Computed values

vdW-DF3-opt2 run on Sb2SeTe2 [P2/m] finished: formation enthalpy = -0.14 eV per atom
DFT (r2SCAN) run on Ga2Ge2Y5 [Cm] finished: formation enthalpy = -0.83 eV per atom
DFT (PBEsol) run on AlHf6Mo [I4/mmm] finished: formation enthalpy = -0.10 eV per atom
hybrid DFT (HSE06) run on Al3Ga7 [C2/m] (remark: doubtful: it includes the strain energy of another functional's geometry) finished: formation enthalpy = 0.07 eV per atom
DFT (PBEsol) run on MgOSn2Sr5 [Cm] finished: formation enthalpy = -0.98 eV per atom
r²SCAN+SOC run on Ag8Ga [I4/mmm] (remark: doubtful: it includes the strain energy of another functional's geometry) finished: formation enthalpy = 0.00 eV per atom
vdW-DF-cx run on CoInSn [P4/mbm] (remark: doubtful: it includes the strain energy of another functional's geometry) finished: formation enthalpy = -0.01 eV per atom
SevenNet-0 (machine-learned potential) run on Co3Fe6NiPt2 [P4mm] finished: formation enthalpy = -0.11 eV per atom
DFT (PBEsol) run on CTe2Y4 [C2/m] finished: formation enthalpy = -0.98 eV per atom
DFT (PBEsol) run on BaZn [Pm-3m] finished: formation enthalpy = -0.14 eV per atom
rSCAN run on AsSeCl [P3m1] (remark: doubtful: it includes the strain energy of another functional's geometry) finished: formation enthalpy = -0.41 eV per atom
PET-OMat-S (machine-learned potential) run on Pd3In2As [Cmc21] finished: formation enthalpy = -0.45 eV per atom